formula; space group; theory; result
TiMnAl2; P4/mmm, no. 123; r2SCAN; "ε″ (interband, 3 eV) 12; ε″ (interband, 5 eV) 8.4"
PdRh2Te6; P-31m, no. 162; r2SCAN+rVV10; bulk modulus B 61 GPa
K8PbTe6; I-42m, no. 121; r2SCAN+rVV10; "average Bader charge of K 0.77 e; average Bader charge of Pb 0.62 e; average Bader charge of Te -1.14 e"
Eu3Cu2Zn2P4; P-3m1, no. 164; r2SCAN; calculated band gap 0.0 eV
Er(SO4)(OH); P21/c; r2SCAN; "Er 5d electron count per atom (filled states) 1.2; occupied Er 5d band centre relative to the VBM -3.73 eV; H 1s electron count per atom (filled states) 0.3; occupied H 1s band centre relative to the VBM -5.18 eV; S 3p electron count per atom (filled states) 1.2; occupied S 3p band centre relative to the VBM -6.25 eV"
Sc2PtSn2; C2/m, no. 12; r2SCAN; average volume per atom 22 Å³ per atom
Ca2YCu9; R-3m, no. 166; r2SCAN; "3d-projected local density of states at the Fermi level per eV per calcium atom 0.60; 4d-projected local density of states at the Fermi level per eV per yttrium atom 1.16; 3d-projected local density of states at the Fermi level per eV per copper atom 0.10"
Pd3PtZn4; Pmmm; r2SCAN; "average Bader charge of Pd -0.45 e; average Bader charge of Pt -0.78 e; average Bader charge of Zn 0.53 e"
C22H12N4; P-1, no. 2; r2SCAN+rVV10; "average Bader charge of C 0.18 e; average Bader charge of H 0.08 e; average Bader charge of N -1.23 e"
CuMg9O10; C2/m, no. 12; r2SCAN; "slope of Eg versus pressure -4.1 meV/GPa; calculated change in band gap per unit volumetric strain 0.68 eV; d ln M/d ln V 0.04; bulk modulus B 167 GPa"
C9H6O7Sr; P-1, no. 2; r2SCAN+rVV10; energy separation between the two highest valence bands 0.00 eV
ordered MgHf0.5Zr0.5; P4mm, no. 99; r2SCAN; (ρλ)_max (worst transport axis) 34.6 ×10⁻¹⁶ Ω m²
Sr2Pd6SiB; R-3m, no. 166; r2SCAN; "ε″ (interband, 0.5 eV) 71; ε″ (interband, 0.75 eV) 51; ε″ (interband, 1 eV) 24; ε″ (interband, 1.25 eV) 16; ε″ (interband, 1.5 eV) 10; ε″ (interband, 2 eV) 18"
NaCaYCl6; P-31c, no. 163; r2SCAN+rVV10; "me* in the ab plane 1.4 m_e; me*[001] 4.2 m_e"
AgMo3O6(PO4)2; P21/m; r2SCAN+U shifted to the HSE06 gap; "refractive index at 589 nm for light polarized along b 2.20; refractive index n at 42° from [100] (λ = 589 nm) 2.20; principal index of refraction at λ = 589 nm with vibration direction 21° from c 2.59"
MnSb2Te4; C2/m; r2SCAN+rVV10; "shortest Mn–Te distance 2.79 angstrom; shortest Sb–Te distance 2.84 angstrom"
Tl3ScSb2S6; C2/m, no. 12; r2SCAN+rVV10 shifted to the HSE06 gap; "calculated optical absorption onset relative to Eg 0.39 eV; direct absorption edge (α = 10 μm⁻¹) 2.05 eV; 589 nm absorption coefficient due to k-conserving transitions 13 per μm; limiting efficiency of a 0.5-micrometre-thick solar cell based on the direct absorption spectrum 21.7 %"
Hf3Zn5; Cmcm, no. 63; r2SCAN; "optical absorption per unit volume of a small spherical particle in water between 400 and 700 nm 20 μm²/μm³; optical absorption per unit volume of a small spherical particle in water between 700 and 1350 nm 4.8 μm²/μm³"
K(UO2)2(C2O4)2(OH)·2H2O; P2_1/m, no. 11; HSE06; "calculated minimum direct band gap 4.33 eV; calculated E_gap with SO coupling 4.05 eV; calculated minimum direct band gap with spin-orbit coupling 4.05 eV"
Mg(ClO3)2·2H2O; P2_1/c, no. 14; HSE06; "calculated minimum direct band gap 7.40 eV; calculated E_gap with SO coupling 7.26 eV"
Sb3AsSe6; P21/m; r2SCAN+rVV10 shifted to the HSE06 gap; "refractive index at 589 nm for light polarized along b 4.47; refractive index nc at 589 nm 4.04; RI (589 nm, ⊥ bc plane) 4.93"
ordered SrAu2In1.5Ga0.5; P-4m2, no. 115; r2SCAN; "reflectivity (450 nm) 65 %; reflectivity (550 nm) 71 %; reflectivity (633 nm) 73 %; reflectivity (650 nm) 73 %"
Ba2SrRe2N6; C2/m; r2SCAN + spin-orbit coupling; "spin splitting of the valence band 0.00 meV; spin-splitting parameter α of the valence band 0.00 eV Å; spin-orbit-induced spin splitting in the conduction band 0.00 meV; spin-splitting parameter α of the conduction band 0.00 eV Å"
ordered CuGe0.5Si0.5As2; I-4, no. 82; r2SCAN; "optical absorption per unit volume of a small spherical particle in water between 400 and 700 nm 14 μm²/μm³; optical absorption per unit volume of a small spherical particle in water between 700 and 1350 nm 14 μm²/μm³"